Compound	Symmetry	Case	Functional	Remark	Result
AgPS2	R-3	-	GGA-PBE	-	hole eff. mass (directional harmonic avg.) 2.093 m₀
Sc3InN4	R-3m	+2.4% uniaxial strain parallel to [0001]	GGA-PBEsol	-	hole eff. mass (directional harmonic avg.) 0.394 m₀; strain energy E_s 7.210 meV/atom; longitudinal stress in uniaxial tension (+) or compression (−) 8.610 GPa
SnZnO2	P4mm	-	PBE+D3(BJ)	doubtful	hole eff. mass (directional harmonic avg.) 1.013 m₀
SnSi5C6	P3m1	biaxial ε_∥ = -2.4%, (0001) plane	TPSS	-	hole eff. mass (directional harmonic avg.) 0.587 m₀